Calculated properties

According to LDA (VWN), C14 Zn2Ti in P6_3/mmc ((0001) plane strained biaxially by +3%) (remark: doubtful) has a DOS near EF (about ±0.4 eV) of 1.113 states/eV per atom.